ScBi2FeO6 [R3], uniaxially strained by +1.2% along [0001] by PBEsol+U -> largest single-site spin moment (m_max) 4.183 Bohr magnetons
MgVPI [P4/mmm] by PBEsol -> largest single-site spin moment (m_max) 2.571 Bohr magnetons